Simulation summary

| crystal | case | method | effective coordination number of lanthanum | mean bond length around La [Å] | effective coordination number of hafnium | mean bond length around Hf [Å] | effective coordination number of oxygen | mean bond length around O [Å] |
|---|---|---|---|---|---|---|---|---|
| polar orthorhombic (Pca21) HfO2 with La on 6.25% of the cation sites and compensating vacancies on 1.56% of the O sites | clamped to the polar phase's (001) plane at +3% biaxial strain, in its own lowest orientation, one quasi-random Hf30La2O63 cell | r²SCAN+rVV10 | 6.5 | 2.408 | 6.3 | 2.132 | 3.2 | 2.139 |